{"compound": "ZrTiCl4Br4", "space_group": "P2", "system": "superlattice with 1/1 periodicity", "method": "rev-vdW-DF2", "atomic volume [Å³/atom]": 28.5}
{"compound": "TaVIr2", "space_group": "P4/mmm", "system": "superlattice with 1/1 periodicity", "method": "DFT (PBEsol)", "atomic volume [Å³/atom]": 14.5}
{"compound": "ordered In0.5Ga0.5As", "space_group": "P3m1", "system": "superlattice with 2/2 periodicity", "method": "r2SCAN meta-GGA", "atomic volume [Å³/atom]": 25.6}
{"compound": "ZrMnCoSn", "space_group": "F-43m", "method": "r2SCAN meta-GGA", "remark": "doubtful: the cells may be in different spin or electronic states, so their differences needn't come from the stated change", "atomic volume [Å³/atom]": 15.1}
{"compound": "Mg4Ta2Pd3Pt3", "space_group": "Pmma", "system": "superlattice with 2/2 periodicity", "method": "PET-MAD-S 1.6 (machine-learned potential)", "atomic volume [Å³/atom]": 15.8}
{"compound": "NiGe2 (nickel digermanide)", "space_group": "Fm-3m", "method": "HISS", "atomic volume [Å³/atom]": 15.0}
{"compound": "Cd3S2Se", "space_group": "Cc", "method": "Stillinger-Weber (force field)", "atomic volume [Å³/atom]": 25.8}
{"compound": "IrPtSi2", "space_group": "Pmc2_1", "system": "superlattice with 1/1 periodicity", "method": "r2SCAN meta-GGA", "atomic volume [Å³/atom]": 14.6}